CaSrTi$_2$O$_6$ [Pmm2], -1% biaxial strain parallel to (001); PBE; strain energy 1.334 meV atom⁻¹; mean in-plane stress (negative in compression) -1.535 GPa
WC-type vanadium nitride; PET-MAD-S 1.6 (machine-learned potential); energy relative to the rock-salt phase -216.4 meV atom⁻¹
CuAu-type LiBi; PET-MAD-S 1.6 (machine-learned potential); compression modulus 36 GPa
In$_6$AlSb$_7$ [R3], -1.2% biaxial strain parallel to (0001); PBE; out-of-plane strain ε$_⊥$ for the (0001) orientation 0.707 %
K$_2$Mn$_3$PdO$_6$ [R$\bar{3}$m]; PBE+U; lattice constant a 6.323 Å; lattice constant c 18.27 Å
Li$_2$AuSn [F$\bar{4}$3m]; PET-MAD-S 1.6 (machine-learned potential); min. optical phonon freq. at Γ (imag. as negative) 112.0 cm⁻¹
VWN2 [Pmm2], -2.4% uniaxial strain along [001]; r2SCAN; density of electronic states g(E) within roughly 0.2 eV on either side of the Fermi level 0.458 states/eV per atom; ⟨v$_F$⟩ 4.132 10⁵ m/s; strain energy 10.84 meV atom⁻¹; applied uniaxial stress (σ > 0 for tension) -15.40 GPa
In$_4$SbAs$_2$P [P$\bar{4}$2m]; PET-OMat-S (machine-learned potential); G$_{VRH}$ 24.32 GPa; aggregate Young's modulus Y (VRH) 62.05 GPa; C$_{11}$ 67.57 GPa; C$_{12}$ 35.41 GPa; C$_{13}$ 35.43 GPa; C$_{33}$ 67.44 GPa
2H-SnS2 [P-3m1], +0.5% biaxial strain in the (0001) plane; MACE-MPA-0+D3(BJ) (machine-learned potential); strain energy 0.620 meV atom⁻¹; mean in-plane stress (negative in compression) 0.885 GPa
SnHgSeTe [Pmm2]; r2SCAN; calculated bandgap energy 0.00 eV
cubic perovskite strontium titanate, -1% biaxial strain parallel to (001); PBE; strain energy 2.850 meV atom⁻¹; mean in-plane stress (negative in compression) -3.771 GPa
ZrTiTa2Si4 [Pmm2]; PBE; formation energy from the elements -0.38 eV per atom